Simulation summary

Calculations on dissolved Si in IrO2 in P42/mnm (rich limits set by the pure elements or spontaneous vacancies, ignoring other compounds) with RPBE on r²SCAN geometries (remark: the same calculation in r2SCAN missed its lab check) yield an equilibrium activation energy Q for diffusion via Ir vacancies in the Ir-rich limit, measured from its lowest-energy site of 5.85 eV and an equilibrium activation energy Q for diffusion via Ir vacancies in the O-rich limit, measured from its lowest-energy site of 4.02 eV.